| formula | symmetry | case | functional | remark | surface energy per unit area [J/m2] |
|---|---|---|---|---|---|
| CuPt-ordered Ga₀.₅Al₀.₅As | - | (11-20) face, slab thickness = 4.0 Å | revPBE+D3(BJ) | doubtful: it includes the strain energy of another functional's geometry | 0.9 |
| silver cobalt oxide | R-3m | (11-20) face, slab thickness = 5.7 Å | PET-MAD-S 1.6 (machine-learned potential) | - | 1.7 |
| rubidium hexafluoronickelate(IV) | Fm-3m | (110) face, slab thickness = 5.9 Å | PET-OMAD-S (machine-learned potential) | - | 0.2 |
| TiIrO₄ | P2₁/c | (010) face, slab thickness = 6.9 Å | PBEsol | - | 1.6 |